Computed values

formula  space group  functional  result
Ca₂Cu₂Sr  No. 127  DFT (r2SCAN)  ε2^inter(3 eV) 4.7; ε2^inter(5 eV) 2.7
Cu₄La₂SnZn  No. 164  DFT (r2SCAN)  ε2^inter(3 eV) 10; ε2^inter(5 eV) 7.0
RhYZr₂  No. 99  DFT (r2SCAN)  ε2^inter(0.5 eV) 71; ε2^inter(0.75 eV) 45; ε2^inter(1 eV) 37; ε2^inter(1.25 eV) 34; ε2^inter(1.5 eV) 33; ε2^inter(2 eV) 21
PdRh₂Sn  No. 139  DFT (r2SCAN)  ε2^inter(0.5 eV) 51; ε2^inter(0.75 eV) 41; ε2^inter(1 eV) 37; ε2^inter(1.25 eV) 35; ε2^inter(1.5 eV) 30; ε2^inter(2 eV) 23
Zr3Rh4Cu  Pmmm  DFT (r2SCAN)  ε2^inter(3 eV) 22; ε2^inter(5 eV) 13
Ba2CaMg3Sn4  P-4m2  DFT (r2SCAN)  ε2^inter(3 eV) 15; ε2^inter(5 eV) 4.4
Cr2IrB2  Immm  DFT (r2SCAN)  ε2^inter(0.5 eV) 49; ε2^inter(0.75 eV) 35; ε2^inter(1 eV) 41; ε2^inter(1.25 eV) 30; ε2^inter(1.5 eV) 23; ε2^inter(2 eV) 24
AuBaSn₂  No. 63  DFT (r2SCAN)  ε2^inter(0.5 eV) 11; ε2^inter(0.75 eV) 22; ε2^inter(1 eV) 26; ε2^inter(1.25 eV) 21; ε2^inter(1.5 eV) 17; ε2^inter(2 eV) 18